Simulation summary

Calculations on the isolated neutral F–K diatomic system (lowest electronic state found, head-on collision, by centre-of-mass energy) with scalar-relativistic LDA (remark: not checked against measurements) yield an internuclear separation at closest approach for E = 1 eV of 1.423 angstrom, an internuclear separation at closest approach for E = 3 eV of 1.364 angstrom, an internuclear separation at closest approach for E = 10 eV of 1.215 angstrom, an internuclear separation at closest approach for E = 30 eV of 0.993 angstrom, an internuclear separation at closest approach for E = 100 eV of 0.761 angstrom and an internuclear separation at closest approach for E = 300 eV of 0.572 angstrom. With scalar-relativistic r2SCAN, we obtain for the isolated neutral H–Re diatomic system (lowest electronic state found, head-on collision, by centre-of-mass energy) (remark: not checked against measurements) an internuclear separation at closest approach for E = 300 eV of 0.3707 angstrom, an internuclear separation at closest approach for E = 1000 eV of 0.2231 angstrom and an internuclear separation at closest approach for E = 3000 eV of 0.1294 angstrom. With scalar-relativistic ωB97M-V, we obtain for the isolated neutral Cu–In diatomic system (lowest electronic state found, head-on collision, by centre-of-mass energy) (remark: not checked against measurements) an internuclear separation at closest approach for E = 1 eV of 1.896 angstrom, an internuclear separation at closest approach for E = 3 eV of 1.789 angstrom, an internuclear separation at closest approach for E = 10 eV of 1.593 angstrom, an internuclear separation at closest approach for E = 30 eV of 1.365 angstrom, an internuclear separation at closest approach for E = 100 eV of 1.103 angstrom and an internuclear separation at closest approach for E = 300 eV of 0.861 angstrom. With scalar-relativistic CCSD(T), we obtain for the isolated neutral Fe–Re diatomic system (lowest electronic state found, head-on collision, by centre-of-mass energy) (remark: not checked against measurements; lacks spin-orbit coupling, which matters here) an internuclear separation at closest approach for E = 10 eV of 1.460 angstrom, an internuclear separation at closest approach for E = 30 eV of 1.271 angstrom and an internuclear separation at closest approach for E = 100 eV of 1.053 angstrom. Calculations on the isolated neutral Br–Sb diatomic system (lowest electronic state found, head-on collision, by centre-of-mass energy) with scalar-relativistic Hartree-Fock (remark: not checked against measurements) yield an internuclear separation at closest approach for E = 1 eV of 2.048 angstrom, an internuclear separation at closest approach for E = 3 eV of 1.939 angstrom, an internuclear separation at closest approach for E = 10 eV of 1.740 angstrom, an internuclear separation at closest approach for E = 30 eV of 1.496 angstrom, an internuclear separation at closest approach for E = 100 eV of 1.189 angstrom and an internuclear separation at closest approach for E = 300 eV of 0.926 angstrom. With scalar-relativistic Hartree-Fock, we obtain for the isolated neutral O–Os diatomic system (lowest electronic state found, head-on collision, by centre-of-mass energy) (remark: not checked against measurements) an internuclear separation at closest approach for E = 300 eV of 0.681 angstrom, an internuclear separation at closest approach for E = 1000 eV of 0.4831 angstrom and an internuclear separation at closest approach for E = 3000 eV of 0.328 angstrom. With scalar-relativistic PBE0, we obtain for the isolated neutral Mo–Hg diatomic system (lowest electronic state found, head-on collision, by centre-of-mass energy) (remark: not checked against measurements) an internuclear separation at closest approach for E = 1000 eV of 0.738 angstrom and an internuclear separation at closest approach for E = 3000 eV of 0.539 angstrom. With scalar-relativistic LDA, we obtain for the isolated neutral Al–I diatomic system (lowest electronic state found, head-on collision, by centre-of-mass energy) (remark: not checked against measurements) an internuclear separation at closest approach for E = 1 eV of 1.828 angstrom, an internuclear separation at closest approach for E = 3 eV of 1.756 angstrom, an internuclear separation at closest approach for E = 10 eV of 1.596 angstrom, an internuclear separation at closest approach for E = 30 eV of 1.360 angstrom, an internuclear separation at closest approach for E = 100 eV of 1.044 angstrom and an internuclear separation at closest approach for E = 300 eV of 0.792 angstrom.